* orthorhombic Cu4BaSb2 in Cmmm, orthorhombic: PBEsol atomic volume 20.3 Å^3/atom
* rhombohedral HgCd4STe4 in R3m, rhombohedral: r2SCAN unit-cell edge length a 4.547 Å, cell length c 55.64 Å, calculated density 5.964 g/cc, mean NN distance 2.750 Å
* NaAgIn2S2Te2 in C2: MACE-MPA-0+D3(BJ) (machine-learned potential) atomic volume 28.8 Å^3/atom
* CaSe2 in C2/c: mBJ calculated lowest direct bandgap 1.016 eV
* tetragonal SnZn2AuCa in I4mm, tetragonal, lattice fixed to that of CaAuZn2Ge: r2SCAN mean NN distance 2.669 Å, ⟨dNN⟩ (Sn site, 5-fold coordination) 2.591 Å
* monoclinic AuAgS in P21/m, monoclinic, +2% biaxial strain parallel to (100): HSE06+D3(BJ) atomic volume 21.4 Å^3/atom
* tetragonal TaN (tantalum(III) nitride) in I41md, tetragonal, (001) biaxial strain, ε∥ = +2.4%, ε⊥ = 0: GW (G0W0 from HSE06) calculated Eg 1.04 eV [experiment: unstrained TaN (ε, hexagonal B35): band gap = 0 eV (a metal, no gap)]
* rhombohedral CsWBr6 (cesium hexabromotungstate(V)) in R-3m, rhombohedral, +4.5% biaxial strain parallel to (0001): mBEEF atomic volume 39.5 Å^3/atom
* tetragonal AgCuSb in P4/nmm, tetragonal: PBEsol atomic volume 17.9 Å^3/atom
* tetragonal PdCuZr4As6 in I-42m, tetragonal: LDA electronic density of states near the Fermi level (within about 0.4 eV) 0.444 states/eV per atom
* cubic PtTiSi in F-43m, cubic: PBEsol+DMFT calculated Eg 0.89 eV
* BaLaCu4 in P6/mmm, on the lattice of BaLaZn4: PBEsol softest optical mode frequency at q = 0 (negative if unstable) 37.92 1/cm, phonon-limited basal-plane resistivity at room temperature 35.28 μΩ cm, phonon-induced electrical resistivity in the c direction at room temperature 176.4 μΩ cm, electron-phonon coupling parameter 0.574, electron mean free path (EMFP) at room temperature 3.852 nm
* cubic NbScCaBaO6 in F-43m, cubic: r2SCAN electron effective mass m* 0.64 mₑ
* tetragonal ordered Sc0.2Ga0.8N in I4/m, tetragonal: r2SCAN orientationally averaged electronic relative permittivity εr,∞ 7.852, isotropically averaged refractive index n(λ → ∞) 2.802, birefringence (ne − no) -0.005
* Cs2H2FI3 in Fmm2: vdW-DF3-opt2 atomic volume 37.4 Å^3/atom
* tetragonal CuZrSi2 in P4/nmm, tetragonal: r²SCAN+rVV10 electronic density of states near the Fermi level (within about 0.2 eV) 0.388 states/eV per atom